Calculated properties

Crystal & Space group & Case & Method & Formation energy [eV/atom] \\
\hline
Heusler LuAu2In & - & - & DFT-PBEsol & -0.72 \\
Fe3PtNi4 & R-3m & - & DFT-PBEsol & -0.05 \\
tetragonal Zn3SiO5 & P4/nmm & - & DFT-PBE & -1.80 \\
A15 Cr3Pt & - & started as Pm-3n & DFT-PBEsol & -0.03 \\